Compound & Space group & Method & Remark & net spin moment [μB per atom] \\
\hline
TaSiP & No. 129 & DFT-r2SCAN & - & 0.00 \\
CuCoAl2O6 & No. 146 & r2SCAN+U & - & 0.00 \\
NaTl9Te6 & No. 87 & DFT-r2SCAN & - & 0.00 \\
C40 VSi2 & - & DFT-r2SCAN & the magnetic order is undecided & 0.06 \\
La16Al7N12 & No. 164 & DFT (LDA) & - & 0.00 \\
ScO(NO3) & I4 & r2SCAN+rVV10 & - & 0.00 \\
Sn2TeSe & No. 14 & r2SCAN+rVV10 & - & 0.00 \\
Rb3Li2CuZn3TeS5 & Imm2 & r2SCAN+rVV10 & - & 0.00 \\
Mg5SeS4 & No. 166 & HSE06+D3 & - & 0.00 \\
AgTe & No. 59 & r2SCAN+D4 & - & 0.00 \\
CaHgO2 & No. 166 & DFT-HSE06 & - & 0.00 \\
CaMn3O4 & No. 221 & r2SCAN+U & - & 0.00 \\